{"formula": "tetragonal FeCo2Ni", "sg": "I-4m2", "xc": "HISS", "computed band gap [eV]": 0.00}
{"formula": "PbFCl-type LaSF", "case": "biaxially strained by +1% in the (001) plane, cell otherwise fixed", "xc": "DFT-PBEsol", "lowest optical phonon at the zone centre (negative if imaginary) [cm⁻¹]": 87.01, "mean electronic relative permittivity": 5.759, "long-wavelength refractive index (mean over directions)": 2.400, "measured": "unstrained LaSF (P4/nmm): refractive index = 2.06 (at 589 nm, middle principal value)"}